{"formula": "Al₄Sb₃As", "sg": "P4̄3m, no. 215", "case": "Ruᵢ, an ordered alloy", "xc": "r2SCAN+rVV10", "distance from the Ru atom to its nearest neighbour, Al (charge 0) [Å]": 2.67, "distance from the Ru atom to its nearest neighbour, Al (charge -1) [Å]": 2.50}